## a Si dangling bond (backed by two Si and one O) near the interface of HfO2/SiO2 on Si(001), 0.5 Å into the Si from interface 4, the lower (001) face of Si against SiO2, total charge 0, reaction: Si• + H2O → Si-OH + H
HISS results
remark: one path at one site in one model; the released atom ends up bonded, not free; not checked against measurements
transition-state energy relative to the isolated neutral dangling bond and gas-phase H$_2$O: 0.36 eV
energy of the final state with respect to the neutral dangling bond plus free H$_2$O: -1.43 eV

## unsaturated bond on a Si atom bonded to three other Si atoms, close to the interface of HfO$_2$ on Si(001), 0.7 Å into the Si from interface 2, the lower (001) face of Si against HfO2, total charge 0, reaction: Si• + H2O → Si-OH + H
LC-ωPBE results
remark: one path at one site in one model; the released atom ends up bonded, not free; an end point may not be fully relaxed; more than one step, with one saddle converged; not checked against measurements
transition-state energy relative to the isolated neutral dangling bond and gas-phase H$_2$O: -0.26 eV